Calculated properties

## clean gold (111) surface, ordered monolayer of the alcohol C18H38O (R-OH → RO* + ½ H2, R = octadecyl), 5.49 molecules per nm², 2 per cell
BEEF-vdW on rev-vdW-DF2 geometries results
remark: this kind of calculation missed its lab check; such changes were mostly too negative; without the herringbone reconstruction
change in work function on coating: -0.49 eV

## Os-Al compound OsAl (space group Pm-3m, #221), substitutional Na impurity at the Al site (NaAl), rich limits set by the pure elements or spontaneous vacancies, ignoring other compounds
r²SCAN results
remark: not checked against measurements
solution energy (Os-rich, Na from bulk Na): 4.04 eV
solution energy (Al-rich, Na from bulk Na): 4.92 eV

## hafnon (HfSiO₄), substitutional Co impurity at the Hf site (CoHf), net spin 6 μB at charge +1 and 5 μB at charge 0
HSE results
remark: the same atoms are lower as another defect; the spin is unsure; the carrier changes its orbital on the way; a real capture probably passes through an excited state; from an extrapolated curve; such barriers missed their lab check, and real ones can be far lower
classical capture barrier from the configuration-coordinate curves (hole capture at charge 0): 0.14 eV
Marcus capture barrier (hole capture at charge 0): 0.15 eV

## Ag segregated at the Σ3 (112)[1-10] symmetric tilt grain boundary in fcc Rh, one solute atom per 0.71 nm²
r²SCAN results
remark: only its sign was checked against measurements
Rice-Wang change in the work of separation per solute atom (negative if embrittling) (solute at its most stable site on either fracture surface): -1.09 eV
change in the work of separation per area (solute at its most stable site on either fracture surface): -0.25 J/m²

## Si, substitutional Pt adjacent to a F interstitial (Pt_Si–Fᵢ), net spin 0 μB at charge +1 and 1 μB at charge 0, in a metastable form at charge +1
HSE results
remark: from an extrapolated curve; such barriers missed their lab check, and real ones can be far lower
classical capture barrier from the configuration-coordinate curves (electron capture at charge +1): 0.46 eV
classical capture barrier from the configuration-coordinate curves (hole capture at charge 0): 0.51 eV

## gaseous PCl2, name: phosphorus dichloride
binary-encounter-Bethe (BEB) theory on G0W0 levels//ωB97X-D3(BJ) results
remark: not checked against measurements
electron-impact ionization rate coefficient (Maxwellian electrons, kT = 2 eV): 2.9e-16 m³/s
electron-impact ionization rate coefficient (Maxwellian electrons, kT = 3 eV): 2.3e-15 m³/s
electron-impact ionization rate coefficient (Maxwellian electrons, kT = 5 eV): 1.5e-14 m³/s
electron-impact ionization rate coefficient (Maxwellian electrons, kT = 10 eV): 7.7e-14 m³/s

## clean platinum (111) surface, ordered monolayer of the phosphonic acid C18H39O3P (R-PO(OH)2 → RPO3H* + ½ H2, R = octadecyl), 5 molecules per nm², 1 per cell
BEEF-vdW on rev-vdW-DF2 geometries results
remark: not checked against measurements
work function of the uncoated surface: 5.92 eV

## monoclinic ZrO₂, substitutional Sr impurity at the Zr site adjacent to a substitutional Ta impurity at the Zr site (SrZr–TaZr), charge 0, spin 1/2, about C1 symmetry, nucleus: Zr with 7 O at 2.03 to 2.47 Å, 2.04 Å from the atom with the most spin
HSE results
remark: this charge is never the stable one; the isotropic part is numerically unsure by about 3 MHz; the isotropic part lacks core polarization
principal ⁹¹Zr hyperfine value (smallest in size): 13.4 MHz
principal ⁹¹Zr hyperfine value (middle in size): 14.6 MHz
principal ⁹¹Zr hyperfine value (largest in size): 16.4 MHz

## (101) face of α-cristobalite (SiO₂) bearing 4.9 single silanols (≡Si–OH) per square nanometre, reaction O-H* + Ta(NtBu)(NMe2)3 → O-Ta(NtBu)(NMe2)2* + HNMe2 (first ligand exchange), 1.63 nm² cell
HSE06-D3(BJ)//r²SCAN+rVV10 with a ωB97M-V cluster correction results
remark: r2SCAN+rVV10 missed its lab check on barriers; a barrierless path may exist; a lower path may exist
activation barrier (from the adsorbed state): 0.16 eV
transition-state energy (relative to the separated reactants): -1.02 eV
reverse barrier (from the adsorbed products): 1.53 eV
overall barrier (largest rise from any state to a later one, desorption included): 0.96 eV

## bare In0.5Ga0.5As(110), C atom (bonded to H and 2 C) of intact adsorbed hexafluoroacetylacetone (enol), coverage 0.69 per nm²
HSE06 ΔSCF on r²SCAN+rVV10 geometries results
remark: not checked against measurements; the alloy is an ordered stand-in
core-level C 1s binding-energy shift (relative to C bonded to H and 2 C in gaseous Hhfac): -2.63 eV

## amorphous mixed oxide of indium, gallium and zinc in the atomic proportions 5:1:3, O atom (bonded to 1 In, 1 Ga and 2 Zn; 3.12 Å from the defect) at interstitial H (charge -1; as H on metal; nearest metals In at 2.0 Å, In at 2.0 Å, Zn at 2.6 Å, Zn at 3.0 Å and Ga at 3.2 Å)
HSE06 on r²SCAN geometries results
remark: such values missed their lab check; a learned potential made the glass; usually not the lowest form at this charge
quadrupole coupling C_Q of ¹⁷O: -2.56 MHz

## HF/H₃O⁺-mediated Hf–O bond cleavage in Hf(OH)₃–OTi(OH)₃ in water, a cluster model of doped or mixed HfO₂, 3 further explicit waters, etchant at 1 mol/L, its parts already together, a path on which the metal first binds the new group
ωB97M-V/SMD//B3LYP-D4 results
remark: this method missed its lab check; the metal has fewer neighbors than in many solids, so may react far more easily than its film; the metal may hold too few waters; ωB97M-V's barriers on metals are below measured ones; forms with a further bridge, which can be much lower, were left out
log10 of the Eyring rate per bond in s⁻¹ (25 °C, 1 mol/L of preassociated etchant): 0.5